Simulation summary

Q: What does DFT (PBEsol) give for a neutral P interstitial in GaBPAs in R3m (28-atom cell)?
A: The largest displacement of a host atom is 0.832 Å.

Q: What does DFT (PBEsol) give for the (0001) surface of corundum-type In2O3 in R-3c (9.7 Å film)?
A: The EA is 5.2 eV.
When In2O3 (Ia-3) is measured, the electron affinity is 4.45 eV.

Task: estimate the DFT (PBE) result for the neutral point defect Sb_Pd in Pd2BiSb in P-6m2 (32-atom supercell, referenced to the pure elements).
Answer: ΔEf 1.5 eV

Q: What does MACE-MPA-0 (machine-learned potential) give for ordered Hf0.5Ti0.5C in R-3m?
A: The atomic volume is 11 Å³/atom.

Q: What does DFT (PBE) give for the (010) surface of Ga2AlAs3 in Imm2 (18.3 Å film)?
A: The EA is 4.1 eV.

Q: What does MEAM (force field) give for a (11-20)-oriented surface of Ag in R-3m (5.7 Å slab)?
A: The specific surface energy is 0.9 J/m2.
Experiment gives Ag (Fm-3m) a mean surface energy of 1.14 J/m² (crystal-vapor).

Q: What does DFT (PBE) give for the point defect Ga_Si in VCoSi in F-43m (substitution level 1/8)?
A: The energy of substitution is 1.6 eV.

Q: What does HSE06 hybrid DFT give for a (100)-oriented surface of YAgTe2 in P-421m (10.4 Å slab)?
A: The EA is 4.4 eV.

Q: What does r2SCAN meta-GGA give for ordered Mn3Si0.75Ge0.25 in Pm-3m (remark: doubtful)?
A: The atomic volume is 12 Å³/atom.

Task: estimate the TPSS result for the (010) surface of HfGeN2O in Cc (6.2 Å film).
Answer: EA 2.9 eV

Q: What does DFT (PBE) give for ZnSe?
A: The theoretical lowest direct band-gap energy E_dir is 1.362 eV.
In experiments on ZnSe (F-43m), the band gap is 2.8 eV (0 K).

Q: What does r2SCAN meta-GGA give for a (010)-oriented surface of PtPd3Ni2Si3 in Amm2 (21.1 Å slab)?
A: The specific surface energy is 2.0 J/m2.

Task: estimate the vdW-DF-cx result for the (11-20) surface of RhCo in P-6m2 (6.5 Å film) (remark: doubtful: it includes the strain energy of another functional's geometry).
Answer: specific surface energy 3.1 J/m2

Q: What does HSE06@PBE give for a sheet of InTe in R3m (2 ML)?
A: The EA is 3.8 eV.

Task: estimate the DFT (PBEsol) result for a (11-20)-oriented surface of ordered AlAs0.5P0.5 in P3m1 (11.9 Å slab).
Answer: specific surface energy 0.8 J/m2

Q: What does SevenNet-0 (machine-learned potential) give for the point defect Pb_Ga (site 1 of 2) in In2GaAs3 in P3m1 (substitution level 1/6)?
A: The energy of substitution is 0.7 eV.

Q: What does DFT (PBEsol) give for the (11-20) surface of Al2CS in P3m1 (6.9 Å film)?
A: The EA is 3.4 eV.

Task: estimate the DFT (PBEsol) result for the point defect N_O (next to 1 Sc and 2 Ta) in ScTaO4 in Cmmm (-3% biaxial strain in the (100) plane ({110} in the parent tetragonal cell), 1/16 doping).
Answer: total magnetization of the cell 1 μ_B and largest local spin magnetic moment μ_spin 0.416 μ_B

Task: estimate the DFT (PBEsol) result for a (001)-oriented surface of Mg2AgSn2 in I41/amd (15.7 Å slab).
Answer: specific surface energy 0.6 J/m2

Task: estimate the SevenNet-0 (machine-learned potential) result for the (101) surface of Th3Si2 in P4/mbm (7.3 Å film).
Answer: specific surface energy 1.1 J/m2

Task: estimate the DFT (PBEsol) result for ordered CsAgI1.5Cl1.5 in Fmm2 (remark: doubtful: the gap is so narrow that the bands may be inverted).
Answer: harmonic average of the effective mass of holes over crystal directions 0.250 m_0

Task: estimate the rVV10 result for Sr2TiTaO6 in P4/mmm.
Answer: near-Fermi-level density of states (DOS, window half-width ≈ 0.4 eV) 0.213 states/eV per atom

Q: What does DFT (PBE) give for the point defect In_Al in ZnAl in R-3m (substitution level 1/16)?
A: The energy of substitution is 0.6 eV.

Q: What does DFT-LDA give for the point defect P_S (site 5 of 7) in W3TaS7Se in P3m1 (x_P = 4.76%)?
A: The near-Fermi-level density of states (DOS, window half-width ≈ 0.4 eV) is 0.205 states/eV per atom.

Q: What does LDA (VWN) give for Mo2CuAl5 in P4/mmm?
A: The near-Fermi-level density of states (DOS, window half-width ≈ 0.4 eV) is 0.203 states/eV per atom.

Task: estimate the PW91 result for the point defect Na_Ag (site 2 of 3) in Ag3Cu5O4 in P2/m (substitution level 1/6).
Answer: theoretical maximum gap around the Fermi energy 0.495 eV and theoretical HOMO-LUMO energy gap ΔEHL 0.495 eV

Q: What does PET-OMat-S (machine-learned potential) give for the point defect Se_Br in a sheet of Ge2PBr (substitution level 1/8)?
A: The energy of substitution is 0.6 eV.

Task: estimate the DFT (PBE) result for Sc2O3 in Pbcn.
Answer: enthalpy of formation -3.5 eV per atom
In the lab, Sc2O3 (Ia-3) shows a formation enthalpy of -1870 kJ/mol.

Task: estimate the DFT (PBE) result for ordered In0.5Ga1.5O3 in R3.
Answer: harmonic average of the effective mass of holes over crystal directions 1.586 m_0, ω_max(Γ) of the simulation cell 622.9 cm^-1 and energy of mixing ΔE_mix (reference states: In2O3 and Ga2O3, both in space group R-3c) 21.54 meV per atom

Task: estimate the DFT (PBEsol) result for the point defect B_Sn in ordered Sn0.5Ge0.5 in F-43m (substitution level 1/16).
Answer: lattice constant a 6.025 Å, ⟨d⟩ from the doped site to its 4 NNs 2.145 Å and change in average atomic volume -4.628 %

Task: estimate the SevenNet-0 (machine-learned potential) result for Ni2InSb in Pmn21.
Answer: bulk modulus B 107 GPa

Q: What does DFT-LDA give for cotunnite SrF2?
A: The theoretical band gap is 7.0 eV.